DFT results

Calculations on conduction-band electrons in BaNb2O6 (space group Pbam) with HSE06+SOC yield a (PF/τ)_max (300 K, abs(S) ≥ 100 μV/K) of 8.3 ×10¹⁰ W/(m K² s). With r2SCAN+SOC, we obtain for conduction-band electrons in Y6PdBr10 (space group P-1) (remark: The undoped crystal's own electrons and holes change the coefficient by 10 μV/K or more up to 10¹⁹ per cm³ at 600 K and up to 10²⁰ at 900 K, and the second set's often at heavier doping and lower temperature too. Those values hang on the gap, and on giving electrons and holes the same relaxation time. r2SCAN usually makes a gap too narrow. HSE06 gives these bands a gap of 0.72 eV) a maximum S²σ/τ at room temperature of 11 ×10¹⁰ W/(m K² s), a maximum S²σ/τ at 600 K of 25 ×10¹⁰ W/(m K² s) and a maximum S²σ/τ at 900 K of 32 ×10¹⁰ W/(m K² s). Calculations on hole transport in PdIn6Ga2O8 (space group Fm-3m) with r2SCAN+SOC (remark: The undoped crystal's own electrons and holes change the coefficient by 10 μV/K or more up to 10¹⁸ per cm³ at 900 K, and the second set's often at heavier doping and lower temperature too. Those values hang on the gap, and on giving electrons and holes the same relaxation time. r2SCAN usually makes a gap too narrow. HSE06 gives these bands a gap of 1.86 eV; The holes are so heavy that they may hop rather than move in bands, which the calculation assumes) yield a maximum S²σ/τ at room temperature of 32 ×10¹⁰ W/(m K² s), a maximum S²σ/τ at 600 K of 40 ×10¹⁰ W/(m K² s) and a maximum S²σ/τ at 900 K of 41 ×10¹⁰ W/(m K² s). With r2SCAN+SOC, we obtain for conduction-band electrons in K3Cu3P2 (space group R-3m) a maximum S²σ/τ at room temperature of 13 ×10¹⁰ W/(m K² s), a maximum S²σ/τ at 600 K of 42 ×10¹⁰ W/(m K² s) and a maximum S²σ/τ at 900 K of 72 ×10¹⁰ W/(m K² s). Calculations on conduction-band electrons in ZrSnO4 (space group I4_1/a) with HSE06+SOC yield a (PF/τ)_max (300 K, abs(S) ≥ 100 μV/K) of 2.9 ×10¹⁰ W/(m K² s), a (PF/τ)_max (600 K, abs(S) ≥ 100 μV/K) of 7.8 ×10¹⁰ W/(m K² s) and a (PF/τ)_max (900 K, abs(S) ≥ 100 μV/K) of 20 ×10¹⁰ W/(m K² s). With r2SCAN+SOC, we obtain for hole transport in Ru2TiSi (space group Fm-3m) (remark: The undoped crystal's own electrons and holes change the coefficient by 10 μV/K or more up to 10¹⁹ per cm³ at 300 K, up to 10¹⁹ at 600 K and up to 10²⁰ at 900 K, and the second set's often at heavier doping and lower temperature too. Those values hang on the gap, and on giving electrons and holes the same relaxation time. HSE06 gives these bands a gap of 0.71 eV) a (PF/τ)_max (300 K, abs(S) ≥ 100 μV/K) of 5.5 ×10¹⁰ W/(m K² s). With HSE06+SOC, we obtain for hole transport in CaY2Te4 (space group P2/m) a (PF/τ)_max (300 K, abs(S) ≥ 100 μV/K) of 3.6 ×10¹⁰ W/(m K² s). Calculations on hole transport in LiCaMgSiN3 (space group C2/m) with r2SCAN+SOC yield a maximum S²σ/τ at room temperature of 7.4 ×10¹⁰ W/(m K² s), a maximum S²σ/τ at 600 K of 20 ×10¹⁰ W/(m K² s) and a maximum S²σ/τ at 900 K of 31 ×10¹⁰ W/(m K² s). Calculations on hole transport in ZnGa2SeS3 (space group P1) with HSE06+SOC yield a maximum S²σ/τ at room temperature of 13 ×10¹⁰ W/(m K² s), a maximum S²σ/τ at 600 K of 40 ×10¹⁰ W/(m K² s) and a maximum S²σ/τ at 900 K of 62 ×10¹⁰ W/(m K² s). With r2SCAN+SOC, we obtain for conduction-band electrons in Sr2PdTiO6 (space group I4/m) (remark: The undoped crystal's own electrons and holes change the coefficient by 10 μV/K or more up to 10¹⁸ per cm³ at 900 K, and the second set's often at heavier doping and lower temperature too. Those values hang on the gap, and on giving electrons and holes the same relaxation time. r2SCAN usually makes a gap too narrow. HSE06 gives these bands a gap of 2.27 eV) a maximum S²σ/τ at room temperature of 25 ×10¹⁰ W/(m K² s), a maximum S²σ/τ at 600 K of 61 ×10¹⁰ W/(m K² s) and a maximum S²σ/τ at 900 K of 91 ×10¹⁰ W/(m K² s). Calculations on holes in HgCdSe2 (space group Pmn21) with r2SCAN+SOC (remark: The undoped crystal's own electrons and holes change the coefficient by 10 μV/K or more up to 10¹⁸ per cm³ at 300 K, up to 10¹⁹ at 600 K and up to 10²⁰ at 900 K, and the second set's often at heavier doping and lower temperature too. Those values, of which some even have their sign reversed, hang on the gap, and on giving electrons and holes the same relaxation time. r2SCAN usually makes a gap too narrow. HSE06 gives these bands a gap of 0.56 eV) yield a (PF/τ)_max (300 K, abs(S) ≥ 100 μV/K) of 4.7 ×10¹⁰ W/(m K² s) and a (PF/τ)_max (600 K, abs(S) ≥ 100 μV/K) of 18 ×10¹⁰ W/(m K² s). With HSE06+SOC, we obtain for conduction-band electrons in InGeO3 (space group P-31m) a maximum S²σ/τ at room temperature of 2.2 ×10¹⁰ W/(m K² s), a maximum S²σ/τ at 600 K of 5.9 ×10¹⁰ W/(m K² s) and a maximum S²σ/τ at 900 K of 11 ×10¹⁰ W/(m K² s). Calculations on hole transport in CuScHfSe4 (space group Imma) with HSE06+SOC yield a maximum S²σ/τ at room temperature of 4.7 ×10¹⁰ W/(m K² s), a maximum S²σ/τ at 600 K of 14 ×10¹⁰ W/(m K² s) and a maximum S²σ/τ at 900 K of 30 ×10¹⁰ W/(m K² s). With HSE06+SOC, we obtain for conduction-band electrons in NaLiY2F8 (space group Cmcm) a maximum S²σ/τ at room temperature of 3.2 ×10¹⁰ W/(m K² s), a maximum S²σ/τ at 600 K of 9.2 ×10¹⁰ W/(m K² s) and a maximum S²σ/τ at 900 K of 16 ×10¹⁰ W/(m K² s). With HSE06+SOC, we obtain for electrons in La2Si2O7 (space group P21/c) a maximum S²σ/τ at room temperature of 3.7 ×10¹⁰ W/(m K² s), a maximum S²σ/τ at 600 K of 9.2 ×10¹⁰ W/(m K² s) and a maximum S²σ/τ at 900 K of 15 ×10¹⁰ W/(m K² s). Calculations on hole transport in NaSCN (space group Pnma) with HSE06+SOC yield a maximum S²σ/τ at room temperature of 12 ×10¹⁰ W/(m K² s), a maximum S²σ/τ at 600 K of 22 ×10¹⁰ W/(m K² s) and a maximum S²σ/τ at 900 K of 33 ×10¹⁰ W/(m K² s).